An N atom (in C8H23N4Ta; bonded to 2 C and Ta) of the adsorbed product of the step O-Ta(NMe2)4* + H → O-Ta(NMe2)3(NMeCH2)* + H2 (earlier: Ta(NMe2)5 binds at O-H and loses NMe2 as HNMe2) on (101) surface of α-cristobalite SiO2 with a single-silanol density of 4.9 nm⁻² (surface coverage 0.61 nm⁻²) was studied in r2SCAN ΔSCF on r2SCAN+rVV10 geometries (remark: not checked against measurements; the product may have lower forms), where its ΔBE(N 1s) referenced to N with 2 C neighbors and one Ta neighbor in gaseous Ta(NMe2)5, 5-atom average equals 0.95 eV, its ground-state (initial-state) contribution to the N 1s binding-energy shift relative to N bonded to 2 C and Ta in gaseous Ta(NMe2)5, averaged over 5 such atoms equals 1.79 eV and its final-state component of the N 1s XPS shift relative to N with 2 C and Ta neighbors in gaseous pentakis(dimethylamido)tantalum, a mean over 5 such atoms equals -0.84 eV.
Within r2SCAN+rVV10, the ligand transfer Cl* + Hdmae → dmae* + HCl (dmae = 2-dimethylaminoethoxide), which hands dmae to a top Ni atom (originally bonded to 5 Cl) on (10-14) surface of NiCl2 (surface unit cell of 1.44 nm²) (remark: not checked against measurements; the product has a lower form) is found to have an energy of the separated products relative to the separated reactants of -0.38 eV and a desorption energy of the gaseous reaction product of 0.34 eV.
Within r2SCAN molecular dynamics, the recoil ejection of HfCl4 from the surface of a-HfO2 with each replaced O exchanged for 2 Cl, 2.5 per nm², starting from the bare surface (outward-normal kick to the whole HfCl4 group incl. shared ligands, 2 Hf-O and 4 Cl-Hf bonds to the surface, Hf 2.38 Å below the highest atom, 1.19 nm² cell, 0 K, one trajectory, 12.88 eV recoil) (remark: may be off, as the trajectory didn't conserve energy well; a learned potential made the glass) is found to have a force pulling the HfCl4 fragment back toward the surface at 287.03 fs of 0.16 eV/Å.
Within RPBE//rev-vdW-DF2, an adlayer of CHC on Al-terminated D023-ZrAl3(110) (1.47 nm² cell) (remark: not checked against measurements) is found to have an average formation energy per adsorbate at a coverage of 0.7 nm⁻², relative to gas-phase CH4 and H2 of 3.70 eV, an average formation energy per adsorbate at a coverage of 2.7 nm⁻², relative to gas-phase CH4 and H2 of 3.62 eV and an average formation energy per adsorbate at a coverage of 4.1 nm⁻², relative to gas-phase CH4 and H2 of 3.66 eV.